{"formula": "BeAg2GeTe3Se", "sg": "P1", "xc": "SCAN+rVV10", "remark": "doubtful: it includes the strain energy of another functional's geometry", "ΔH_f [eV/atom]": -0.2}
{"formula": "ScRhZn4", "sg": "F-43m", "xc": "SevenNet-0 (machine-learned potential)", "ΔH_f [eV/atom]": -0.4}
{"formula": "CsBaSbBr6", "sg": "P312", "xc": "SCAN", "remark": "doubtful: it includes the strain energy of another functional's geometry", "ΔH_f [eV/atom]": -1.7}
{"formula": "Sc3AgZn3Si2", "sg": "P-62m", "xc": "GGA-PBEsol", "ΔH_f [eV/atom]": -0.6}
{"formula": "Fe2IrZn", "sg": "P4/mmm", "xc": "r²SCAN", "ΔH_f [eV/atom]": -0.1}
{"formula": "NiRh2", "sg": "I4/mmm", "xc": "r²SCAN", "ΔH_f [eV/atom]": 0.1}
{"formula": "LaOBr", "sg": "P4/nmm", "xc": "GGA-PBEsol", "ΔH_f [eV/atom]": -3.1}
{"formula": "Mg3S2Se", "sg": "Immm", "xc": "r²SCAN", "ΔH_f [eV/atom]": -1.6}